Computed values

rev-vdW-DF2 predicts that Cu(iPr-amd) adsorbed on Al-terminated θ-CuAl2(001) precovered with 16.4 H per nm² (1.83 nm² cell, iPr-amd: N,N'-diisopropylacetamidinate) (remark: the surface itself rearranges; the layer rearranges into a higher form than its reference, and a lower one may exist; may include a further rebuilding of the surface) has a closest Cu(ads)–Al(surf) contact of 2.53 Å, a shortest Cu(adsorbate)–Cu(surface) bond length of 2.55 Å, a closest N(ads)–Al(surf) contact of 1.86 Å, a longest carbon-carbon bond length in the adsorbate of 1.53 Å, a d(Cu–N) in the adsorbate of 1.99 Å and a max. C-N bond length (adsorbate) of 1.50 Å.